DFT results

Compound  Space group  Method  Remark  Result
Pt$_{4}$NiAl$_{2}$Co$_{3}$  Amm2  EAM (force field)  -  θ$_{D}$ from elastic constants 295.7 K
Mn2Fe3Ni3  P4mm  GGA-PBEsol  doubtful  computed energy band gap 0.00 eV